First-principles data

the aqueous equilibrium [In(H2PO4)2(H2O)4]⁺ + H2PO4⁻ ⇌ [In(H2PO4)3(H2O)3] + H2O, ligand, in any protonation state: phosphate
functional: r2SCAN-D4/SMD//B3LYP-D4 with 12 explicit outer waters
remark: the same calculation in ωB97M-V/SMD missed its lab check; the method's mean absolute error on like measurements is 2.9 log units
common logarithm of the equilibrium binding constant at 25 °C: -1.2

aqueous equilibrium [Ce(H2O)9]⁴⁺ + C6H5O7³⁻ ⇌ [Ce(C6H5O7)(H2O)5]⁺ + 4 H2O, ligand, in any protonation state: citrate
functional: PBE0-D3(BJ)/SMD//B3LYP-D4 with 12 explicit outer waters
remark: the same calculation in ωB97M-V/SMD missed its lab check; the method's mean absolute error on like measurements is 3.3 log units
common logarithm of the equilibrium binding constant at 25 °C: 28.7

CuI(H$_2$O)$_3$(aq) + I⁻ = CuI$_2$(H$_2$O)⁻ + 2 H$_2$O
functional: r2SCAN-D4/SMD//B3LYP-D4 with no outer waters
remark: the same calculation in ωB97M-V/SMD missed its lab check; the method's mean absolute error on like measurements is 10.1 log units
common logarithm of the equilibrium binding constant at 25 °C: 8.4

complex-formation step [Pd(CH$_3$N$_5$)(OH)(H$_2$O)$_2$]⁺ + CH$_2$N$_5$⁻ → [Pd(CH$_2$N$_5$)(CH$_3$N$_5$)(OH)(H$_2$O)] + H$_2$O in aqueous medium, ligand, in any protonation state: 5-aminotetrazolate
functional: PBE0-D3(BJ)/SMD//B3LYP-D4 with 12 explicit outer waters
remark: the same calculation in ωB97M-V/SMD missed its lab check; the method's mean absolute error on like measurements is 3.3 log units
common logarithm of the equilibrium binding constant at 25 °C: 8.3

the aqueous equilibrium [Zn(H2O)6]²⁺ + C10H8N2 ⇌ [Zn(C10H8N2)(H2O)4]²⁺ + 2 H2O, ligand, in any protonation state: 2,2′-bipyridine
functional: ωB97M-V/SMD//B3LYP-D4 with no outer waters
remark: this method missed its lab check; the method's mean absolute error on like measurements is 9.3 log units
common logarithm of the equilibrium binding constant at 25 °C: 9.6
standard free energy of reaction (ΔG°_r, 25 °C): -54.8 kJ/mol

aqueous equilibrium [Ce(H2O)9]⁴⁺ + C5H7O2⁻ ⇌ [Ce(C5H7O2)(H2O)6]³⁺ + 3 H2O, ligand, in any protonation state: acetylacetonate
functional: ωB97M-V/SMD//B3LYP-D4 with 12 explicit outer waters
remark: this method missed its lab check; the method's mean absolute error on like measurements is 2.5 log units
common logarithm of the equilibrium binding constant at 25 °C: 13.5
standard free energy of reaction (ΔG°_r, 25 °C): -76.9 kJ/mol

the aqueous equilibrium [Pd(C2O4)(H2O)2] + C2O4²⁻ ⇌ [Pd(C2O4)2]²⁻ + 2 H2O, ligand, in any protonation state: oxalate
functional: DLPNO-CCSD(T)/CBS//B3LYP-D4 plus ωB97M-V/SMD solvation with no outer waters
remark: the same calculation in ωB97M-V/SMD missed its lab check; the method's mean absolute error on like measurements is 9.5 log units
common logarithm of the equilibrium binding constant at 25 °C: 16.4

binding of C$_2$O$_4$²⁻ to [Ir(H$_2$O)$_6$]³⁺ in water to give [Ir(C$_2$O$_4$)(H$_2$O)$_4$]⁺ and 2 H$_2$O, ligand, in any protonation state: oxalate
functional: LC-ωPBE-D3(BJ)/SMD//B3LYP-D4 with no outer waters
remark: the same calculation in ωB97M-V/SMD missed its lab check; the method's mean absolute error on like measurements is 10.4 log units
common logarithm of the equilibrium binding constant at 25 °C: 26.7